Compound & Symmetry & Case & Method & Remark & Imaginary refractive index (589 nm) \\
\hline
SnCdSSe & P2/m & -0.8% biaxial strain in the (001) plane & DFT-r2SCAN & doubtful & 2.361 \\
B₇N₂P₅ & I4̄m2, tetragonal & - & DFT-PBEsol & doubtful & 0.117 \\